First-principles data

Calculations on the (111) surface of Ni [Fm-3m] (10.2 Å film) with DFT (PBE) yield an average nearest-neighbour interatomic distance of 2.470 Å, a slab thickness d between the centres of the outermost atoms of 8.064 Å and a smallest interatomic separation of 2.466 Å.

Calculations on an Au$_{2}$SnTe$_{3}$(100) slab [Imm2, no. 44] (4.6 Å film) with DFT (PBEsol) yield an average nearest-neighbour interatomic distance of 2.657 Å, a slab thickness d between the centres of the outermost atoms of 2.699 Å and a smallest interatomic separation of 2.629 Å.

With DFT (PBEsol), we obtain for an ordered Ga$_{0.5}$Al$_{0.5}$Bi(11-20) slab [P3m1, no. 156] (4.5 Å film) an average nearest-neighbour interatomic distance of 2.704 Å, a slab thickness d between the centres of the outermost atoms of 2.886 Å and a smallest interatomic separation of 2.693 Å.

Calculations on a Mn$_{3}$S$_{2}$Se(010) slab [Immm, no. 71] (9.8 Å film) with DFT-LDA yield an average nearest-neighbour interatomic distance of 2.382 Å, a slab thickness d between the centres of the outermost atoms of 7.838 Å and a smallest interatomic separation of 2.335 Å.